Computed values

At the HISS level, In₃AgAu₂Y₂Ca in Imm2 shows a calculated Eg of 0.00 eV.

According to PBEsol, a sheet of Sb2S3 (+1.6% uniaxial strain along a shortest lattice vector) has a calculated Eg of 1.02 eV.